Calculated properties

formula	system	method	remark	result
an extra O atom in amorphous Ni50Zr50	in one cell, at the most stable site, with nearby atoms Zr 2.25, Zr 2.26, Zr 2.27, Zr 2.34, Zr 2.34, Zr 2.39 Å away	r2SCAN	a most stable site has a host atom moved to another place, and a lower one may have been missed; a learned potential made the glass	vibrational frequency ν_min of O (lowest of 3 modes, fixed host) 324 cm^-1; O vibrational frequency (host atoms fixed, middle of three modes) 365 cm^-1; highest of the three normal-mode frequencies of oxygen in a rigid host 394 cm^-1
tetragonal MoSi2(110) (Mo/Si-terminated) with O in a subsurface interstitial site	1.9 O atoms/nm², most stable site 2.15 to 4.3 Å deep	rev-vdW-DF2	-	vibrational wavenumber of O in the frozen host (lowest of its three modes) 470 cm^-1; middle of the three vibrational frequencies of O (host atoms fixed) 478 cm^-1; highest of the three O normal-mode frequencies in a rigid host 625 cm^-1
subsurface interstitial O under the Si/Ti-terminated Ti5Si3(0001) surface	the most weakly bound atom of an adsorbed layer of 4.2 O atoms/nm² (2 per cell), with the others left on the surface, most stable site up to 2.15 Å deep	rev-vdW-DF2	-	vibrational wavenumber of O in the frozen host (lowest of its three modes) 395 cm^-1; middle of the three vibrational frequencies of O (host atoms fixed) 397 cm^-1; highest of the three O normal-mode frequencies in a rigid host 475 cm^-1